| crystal | system | functional | remark | result |
|---|---|---|---|---|
| hafnium-doped 2H-WSe2 (P63/mmc) at a doping level of 6.7×10²⁰ atoms/cm³ (4.17% W-site substitution) | bulk layered structure, periodically repeated neutral impurities, r2SCAN+rVV10 lattice of the pure host, spin-orbit coupling not included | LAK on r²SCAN+rVV10 geometries | not checked against measurements | ΔE_V on doping (host-core aligned) 0.142 eV; VBM spectral weight 86 %; Hf contribution to the valence band maximum 3.8 %; ΔE_CBM (doped minus undoped, host cores aligned) 0.050 eV; spectral weight P_Km(k) of the conduction band edge state 95 %; proportion of the CBM wavefunction residing on Hf 0.4 % |
| AlN (P63mc) with Ge on 2.78% of the Al sites (1.3×10²¹ cm⁻³) | periodic array of neutral dopants, at the undoped r2SCAN lattice, no spin-orbit coupling | r²SCAN | not checked against measurements | ΔE_V on doping (host-core aligned) -0.004 eV; VBM spectral weight 96 %; Ge contribution to the valence band maximum 0.7 %; minority-minus-majority spin splitting of the valence band maximum (VBM) 0.038 eV |